First-principles data

Q: What does DD-PBE0 on HSE06 geometries give for the Hᵢ-Al_Hf associate in monoclinic hafnia (space group P2₁/c, #14) (charge +1, spin 1/2, about C1 symmetry, nucleus: Hf with 7 O at 2.02 to 2.25 Å, 2.2 Å from the atom with the most spin) (remark: a lower, rearranged state exists; the isotropic part lacks core polarization)?
A: The ¹⁷⁷Hf Fermi contact hyperfine interaction is -13.0 MHz and the axial hyperfine constant b of hafnium-177 with A∥ = a + 2b is 0.70 MHz.